When Fe3Co4 (I4/mmm) is calculated with DFT-r2SCAN, the shortest Fe–Co distance is 2.43 Å.
When Sc4GeC2Bi (P-6m2) is calculated with DFT-r2SCAN, the shortest Sc–C distance is 2.26 Å, the shortest Sc–Ge distance is 2.91 Å and the shortest Sc–Bi distance is 3.21 Å.
When La2Fe7 (R-3m) is calculated with DFT-r2SCAN, the first-neighbor distance r(Fe–Fe) is 2.49 Å and the shortest La–Fe distance is 3.03 Å.
When Na2CaWF8 (Pmmm) is calculated with r2SCAN+U, the shortest W–F distance is 2.04 Å, the shortest Ca–F distance is 2.26 Å and the shortest Na–F distance is 2.26 Å.
When V2GaC (R-3m) is calculated with DFT-r2SCAN, the shortest V–C distance is 2.01 Å and the shortest V–Ga distance is 2.72 Å.
When Cs3La2SmS6 (C2/m) is calculated with r2SCAN+rVV10, the shortest Sm–S distance is 2.84 Å, the shortest La–S distance is 2.91 Å and the shortest Cs–S distance is 3.49 Å.
When K3Ho2YO6 (C2/m) is calculated with DFT-r2SCAN, the shortest Ho–O distance is 2.29 Å, the shortest Y–O distance is 2.30 Å and the shortest K–O distance is 2.77 Å.
When Y4GaSbN (Cmcm) is calculated with DFT-r2SCAN, the shortest Y–N distance is 2.32 Å, the shortest Y–Ga distance is 3.05 Å and the shortest Y–Sb distance is 3.08 Å.
We ran r2SCAN+rVV10 on Na4GeSe4·14H2O (C2) and found that its shortest O–H distance is 0.97 Å, its shortest H–Se distance is 2.27 Å, its shortest Ge–Se distance is 2.34 Å and its shortest Na–O distance is 2.34 Å.
When KSrNbSe4 (P21/m) is calculated with r2SCAN+rVV10, the shortest Nb–Se distance is 2.39 Å, the shortest Sr–Se distance is 3.15 Å and the shortest K–Se distance is 3.31 Å.
We ran DFT-r2SCAN on Zr2CuIn3 (Cm) and found that its shortest Cu–In distance is 2.58 Å, its first-neighbor distance r(In–In) is 2.81 Å and its shortest Zr–Cu distance is 2.93 Å.
When Sr3YMg4 (P4/mmm) is calculated with DFT-r2SCAN, the shortest Y–Mg distance is 3.34 Å and the shortest Sr–Mg distance is 3.59 Å.
When LiCo(CO3)2·4H2O (Cc) is calculated with r2SCAN+U+rVV10, the shortest H–O distance is 0.97 Å, the shortest C–O distance is 1.26 Å, the shortest Co–O distance is 1.89 Å and the shortest Li–O distance is 1.90 Å.
We ran DFT-r2SCAN on TbY3V4O16 (C222) and found that its shortest V–O distance is 1.71 Å, its shortest Y–O distance is 2.30 Å and its shortest Tb–O distance is 2.31 Å.
When CrV2O4 (I41/a) is calculated with r2SCAN+U, the shortest V–O distance is 2.00 Å and the shortest Cr–O distance is 2.03 Å.
When NaTl4Cl5 (C2/m) is calculated with r2SCAN+rVV10, the shortest Na–Cl distance is 2.78 Å and the shortest Tl–Cl distance is 3.04 Å.
When Pd6AuTe (Fm-3m) is calculated with DFT-r2SCAN, the shortest Pd–Au distance is 2.83 Å and the shortest Pd–Te distance is 2.83 Å.
We ran DFT-r2SCAN on La2Ni2GeP (P-6m2) and found that its shortest Ni–Ge distance is 2.36 Å, its shortest Ni–P distance is 2.36 Å and its shortest La–Ni distance is 3.12 Å.
We ran DFT-r2SCAN on L12 NdPt3 and found that its shortest Nd–Pt distance is 2.95 Å.
When Mn5Pd6Ag (Immm) is calculated with DFT-r2SCAN, the shortest Mn–Pd distance is 2.66 Å and the shortest Pd–Ag distance is 2.78 Å.
When LiZnBr3 (P21/m) is calculated with r2SCAN+rVV10, the shortest Zn–Br distance is 2.37 Å and the shortest Li–Br distance is 2.57 Å.
We ran r2SCAN+rVV10 on Cs2Bi2PaTe6 (C2/m) and found that its shortest Pa–Te distance is 3.11 Å, its shortest Bi–Te distance is 3.14 Å and its shortest Cs–Te distance is 3.80 Å.
When CuZn2MnS4 (I-42m) is calculated with DFT-r2SCAN, the shortest Cu–S distance is 2.29 Å, the shortest Zn–S distance is 2.33 Å and the shortest Mn–S distance is 2.35 Å.
When Na6SbO5I (F-43m) is calculated with DFT-r2SCAN, the shortest Sb–O distance is 1.88 Å, the shortest Na–O distance is 2.29 Å and the shortest Na–I distance is 3.47 Å.